Computed values

Compound; Space group; Case; Method; Remark; Result
ordered Sc0.5In0.5N; Cm; -; GGA-PBE; -; hole effective mass (harmonic mean over directions) 0.682 m_e
Hg6Se3TeS2; P2; -; GGA-PBEsol; -; hole effective mass (harmonic mean over directions) 0.638 m_e
GaAl3PAs3; R3m; (0001) in-plane biaxial strain of +2%; GGA-PBE; -; "hole effective mass (harmonic mean over directions) 0.203 m_e; strain energy 8.596 meV atom⁻¹; mean in-plane stress (negative in compression) 2.956 GPa"
MgCdGe2P4; I-4; (001) in-plane biaxial strain of -1.2%; vdW-DF; doubtful: the result may have an error that comes from the set-up or the analysis; hole effective mass (harmonic mean over directions) 0.300 m_e